Simulation summary

Within rVV10, a sheet of LaI3 [Cmcm] (1 layer) is found to have a ΔE_f of -1.8 eV per atom. The (010) surface of Tl5F3Br2 [C2/m] (6.4 Å film) was studied in HSE03+SOC, where its theoretical smallest valence-to-conduction band gap at the same k-point equals 2.799 eV.